Calculated properties

Task: estimate the r2SCAN result for Mg4In4Sn in I4/mmm.
Answer: optical absorption per unit volume of a small spherical particle in water between 400 and 700 nm 4.6 μm²/μm³ and optical absorption per unit volume of a small spherical particle in water between 700 and 1350 nm 1.7 μm²/μm³